Simulation summary

Calculations on monoclinic Ba2ZnO3 (001) on a monoclinic Ga2O3 (100) substrate with r2SCAN+rVV10 yield a work of separation of 1.14 J/m², a shortest distance across of 1.88 Å and an interface dipole of -1.95 eV. Calculations on Fm-3m Mg2Ge(110) on F-43m BP(110) with r2SCAN+rVV10 yield a work of separation of 1.57 J/m², a shortest distance across of 2.23 Å and an interface dipole of -1.23 eV. With r2SCAN+rVV10 with HSE06 band edges, we obtain for trigonal La2O3 (0001) on tetragonal CuGaSe2 (101) a valence offset (film less substrate) of -1.60 eV and a conduction offset (film less substrate) of 2.31 eV. With r2SCAN+rVV10 with HSE06 band edges, we obtain for monoclinic ScAl3N4 (010) [wurtzite (11-20)] on hexagonal ZnO (11-20) a valence offset (film less substrate) of 0.278 eV and a conduction offset (film less substrate) of 2.80 eV. With r2SCAN+rVV10, we obtain for orthorhombic PdS2 (001) on a cubic GaAs (110) substrate, coincidence cell 2 a work of separation of 0.266 J/m², a shortest distance across of 3.33 Å and an interface dipole of 0.0677 eV. With DFT (r2SCAN), we obtain for FeCo3Al2 (P4/mmm) a shear modulus of 125 GPa and a Young's modulus of 307 GPa. With r2SCAN+rVV10 with HSE06 band edges, we obtain for R-3 MgTiO3(0001) on P-3m1 MgBr2(0001) a valence offset (film less substrate) of 0.397 eV and a conduction offset (film less substrate) of 0.204 eV. Calculations on hexagonal Ru (10-10) on top of orthorhombic MgTe2O5 (010) with r2SCAN+rVV10 with HSE06 band edges (remark: this method failed a lab check: a barrier's change between two metals on one substrate) yield an electron barrier of 2.12 eV and a hole barrier of 1.15 eV. Calculations on P63/mmc Mg(10-11) on R-3 BaSnF6(01-12) with r2SCAN+rVV10 yield a shortest distance across of 1.98 Å and an interface dipole of 0.304 eV. With r2SCAN+rVV10 with HSE06 band edges, we obtain for an IrO2 (110) contact to ML PdSe2 (remark: this method failed a lab check: a barrier's change between two contacts, against spectra) an electron barrier of 1.29 eV and a hole barrier of 0.954 eV. With r2SCAN+rVV10, we obtain for rhombohedral NaScO2 (0001) on a trigonal Si3N4 (10-10) substrate a work of separation of 2.33 J/m², a shortest distance across of 1.63 Å and an interface dipole of -4.47 eV. With a dielectric-dependent hybrid + SOC, we obtain for LaAl0.75Lu0.25O3/LaGaO3 on SrTiO3(001) (remark: this method failed a lab check: barrier for electrons) an electron barrier from the first layer into the second of -0.596 eV. Calculations on Fm-3m Al(110) on Fd-3m YPt2(110) with r2SCAN+rVV10 yield a work of separation of 3.75 J/m², a shortest distance across of 2.40 Å and a contact potential of -0.170 eV. Calculations on a Ni (111) coating on baddeleyite-type HfO2 (111) with r2SCAN+rVV10 (remark: this method failed a lab check: a work of adhesion's change between two substrates) yield a work of separation of 1.51 J/m², a work of adhesion (at most twice the metal's surface energy) of 1.51 J/m² and a contact angle of 113 degrees. Calculations on orthorhombic Cu3Ge (100) on a cubic YNi2 (111) substrate with r2SCAN+rVV10 yield a work of separation of 3.05 J/m² and a shortest distance across of 2.38 Å. Calculations on cubic Fe3Si (111) on top of rhombohedral NiCl2 (0001) with r2SCAN+rVV10 with HSE06 band edges (remark: this method failed a lab check: a barrier's change between two metals on one substrate) yield an electron barrier of 1.20 eV and a hole barrier of 3.04 eV. With r2SCAN+rVV10, we obtain for cubic MgAg (100) on a cubic BN (110) substrate a shortest distance across of 2.15 Å and an interface dipole of -0.795 eV. Calculations on I-42d AgInTe2(001) on Fd-3m Si(110), fit 4 with r2SCAN+rVV10 with HSE06 band edges yield a valence offset (film less substrate) of 0.168 eV and a conduction offset (film less substrate) of -0.151 eV. With r2SCAN+rVV10, we obtain for rhombohedral NaLuS2 (10-14) on a cubic CaF2 (110) substrate, coincidence cell 2 a work of separation of 0.989 J/m², a shortest distance across of 2.20 Å and an interface dipole of 1.48 eV. With r2SCAN+rVV10, we obtain for Fm-3m ScSe(100) on I-42d SiO2(001) a shortest distance across of 1.87 Å and an interface dipole of -3.57 eV. With HSE06 + SOC, we obtain for GaAs/In0.5Al0.5As0.3125P0.6875 on In0.5Al0.5As0.3125P0.6875(110) an electron barrier from the first layer into the second of 0.438 eV, a hole barrier from the first layer into the second of 0.604 eV, a computed first layer's gap of 1.03 eV and a computed second layer's gap of 2.07 eV. With r2SCAN+rVV10, we obtain for cubic Co2MnSn (111) on a hexagonal GaS (0001) substrate a shortest distance across of 2.21 Å and an interface dipole of -0.108 eV. Calculations on cubic Mg2GeO4 (111) on a hexagonal MoSe2 (0001) substrate with r2SCAN+rVV10 yield a work of separation of 0.452 J/m², a shortest distance across of 2.95 Å and an interface dipole of 0.431 eV. Calculations on Cmcm LaRh(010) on F-43m HoAuSn(110) with r2SCAN+rVV10 (remark: this method failed a lab check: work of separation) yield a work of separation of 1.79 J/m².